Calculated properties

r2SCAN run on ZrCr3Ge2 (P63/mmc) finished: real permittivity ε′ at 633 nm = 4.8, imaginary dielectric function ε2(633 nm) = 26
r2SCAN run on Y2ScAg6 (C2/m) finished: real permittivity ε′ at 633 nm = -3.0, imaginary dielectric function ε2(633 nm) = 11
r2SCAN run on Ca4Pt3Cu (Pmm2) finished: real permittivity ε′ at 633 nm = 1.4, imaginary dielectric function ε2(633 nm) = 16
r2SCAN run on Sr3Pt2Ga4 (C2/m) finished: real permittivity ε′ at 633 nm = -13, imaginary dielectric function ε2(633 nm) = 13
r2SCAN run on Rh2Al8Ge (C2/m) finished: real permittivity ε′ at 633 nm = 6.2, imaginary dielectric function ε2(633 nm) = 37
r2SCAN run on Ca2PdSi3 (P6/mmm) finished: real permittivity ε′ at 633 nm = 8.5, imaginary dielectric function ε2(633 nm) = 10
r2SCAN run on NiPt3Al2 (Cmmm) finished: real permittivity ε′ at 633 nm = 0.36, imaginary dielectric function ε2(633 nm) = 31
r2SCAN run on CaY2ZrN4 (P2/m) finished: real permittivity ε′ at 633 nm = 7.6, imaginary dielectric function ε2(633 nm) = 5.8
r2SCAN run on Mg6AlSn (Amm2) finished: real permittivity ε′ at 633 nm = -34, imaginary dielectric function ε2(633 nm) = 20
r2SCAN run on V2WSi2 (P4/mbm) finished: real permittivity ε′ at 633 nm = 0.90, imaginary dielectric function ε2(633 nm) = 19
r2SCAN run on Mg2PtAu (P4/mmm) finished: real permittivity ε′ at 633 nm = -18, imaginary dielectric function ε2(633 nm) = 16
r2SCAN run on IrAl2 (Pnma) finished: real permittivity ε′ at 633 nm = 7.8, imaginary dielectric function ε2(633 nm) = 10
r2SCAN run on La2Ni2Al (C2/c) finished: real permittivity ε′ at 633 nm = -2.1, imaginary dielectric function ε2(633 nm) = 22
r2SCAN run on Co3ZnAl4 (P4/mmm) finished: real permittivity ε′ at 633 nm = 2.6, imaginary dielectric function ε2(633 nm) = 19
r2SCAN run on ZnPtRh2O6 (Cmmm) finished: real permittivity ε′ at 633 nm = 6.9, imaginary dielectric function ε2(633 nm) = 2.2
r2SCAN+rVV10 run on La3Te2S (C2/m) finished: real permittivity ε′ at 633 nm = 0.18, imaginary dielectric function ε2(633 nm) = 2.9